Calculated properties

Within r²SCAN+rVV10, orthorhombic BiSc₅Se₄ in #71 is found to have a ΔH_f of -1.60 eV/atom.
Within DFT-r2SCAN, tetragonal NdSb (neodymium monoantimonide) in #123 (spin polarization neglected) is found to have a ΔH_f of -1.10 eV/atom. Experimentally, NdSb (NaCl type, Fm-3m) has a formation enthalpy of -58.8 kcal/mol.
monoclinic SrCa₄O₅ in #12 was studied in DFT-r2SCAN, where its ΔH_f equals -3.16 eV/atom.
Within r²SCAN+rVV10, monoclinic Ga₂AlTe₃ in #12 is found to have a ΔH_f of -0.42 eV/atom.